Calculated properties

AsGa4PSb2 in I-4 was studied in PBEsol, where its Vickers hardness (empirical estimate) equals 5.826 GPa, its longitudinal speed of sound in a polycrystal equals 4.647 km/s, its transverse speed of sound in a polycrystal equals 2.701 km/s and its elastic Debye temperature equals 306.5 K.

Within PBEsol, Al3In2P4Sb in P1 is found to have a Vickers hardness (empirical estimate) of 5.495 GPa, a longitudinal speed of sound in a polycrystal of 5.555 km/s, a transverse speed of sound in a polycrystal of 3.062 km/s and an elastic Debye temperature of 353.2 K.

Within r2SCAN, CGe3 in Imm2 is found to have a Vickers hardness (empirical estimate) of 11.78 GPa, a longitudinal speed of sound in a polycrystal of 6.107 km/s, a transverse speed of sound in a polycrystal of 3.731 km/s and an elastic Debye temperature of 476.7 K.

AlAsGaIn2Sb3 in P1 was studied in HISS, where its Vickers hardness (empirical estimate) equals 5.079 GPa, its longitudinal speed of sound in a polycrystal equals 4.376 km/s, its transverse speed of sound in a polycrystal equals 2.504 km/s and its elastic Debye temperature equals 267.6 K.

Within PBEsol, As2Ga3InSb2 in Pmm2 is found to have a Vickers hardness (empirical estimate) of 4.750 GPa, a longitudinal speed of sound in a polycrystal of 4.201 km/s, a transverse speed of sound in a polycrystal of 2.384 km/s and an elastic Debye temperature of 263.4 K.

Within PBEsol, Ga4InP3Sb2 in Cm is found to have a Vickers hardness (empirical estimate) of 5.784 GPa, a longitudinal speed of sound in a polycrystal of 4.818 km/s, a transverse speed of sound in a polycrystal of 2.765 km/s and an elastic Debye temperature of 316.1 K.

Si2Ge3C in Imm2 was studied in PBEsol, where its Vickers hardness (empirical estimate) equals 10.46 GPa, its longitudinal speed of sound in a polycrystal equals 6.567 km/s, its transverse speed of sound in a polycrystal equals 3.943 km/s and its elastic Debye temperature equals 497.6 K.

Within PBEsol, GeSi5Sn6 in Cm (remark: doubtful: it relaxed to a cell whose proportions differ from the given one's by over 8%) is found to have a Vickers hardness (empirical estimate) of 5.632 GPa, a longitudinal speed of sound in a polycrystal of 4.819 km/s, a transverse speed of sound in a polycrystal of 2.804 km/s and an elastic Debye temperature of 308.8 K.

Within PBEsol, Al4AsP3Si4 in Cm is found to have a Vickers hardness (empirical estimate) of 7.312 GPa, a longitudinal speed of sound in a polycrystal of 7.607 km/s, a transverse speed of sound in a polycrystal of 4.330 km/s and an elastic Debye temperature of 521.1 K.

AlAs4Ga4InP2 in C222 was studied in HSEsol, where its Vickers hardness (empirical estimate) equals 7.021 GPa, its longitudinal speed of sound in a polycrystal equals 5.401 km/s, its transverse speed of sound in a polycrystal equals 3.095 km/s and its elastic Debye temperature equals 363.7 K.